Computed values

RPA@r2SCAN predicts that Zr$_{4}$Se$_{3}$S [I4mm] has an E$_{mix}$ (ref. ZrS and ZrSe, both P4/nmm) of 22.28 meV atom⁻¹.

DFT (PBEsol) gives Zr$_{2}$SeS [Imma] (remark: doubtful) an E$_{mix}$ (ref. ZrS and ZrSe, both P4/nmm) of 28.28 meV atom⁻¹.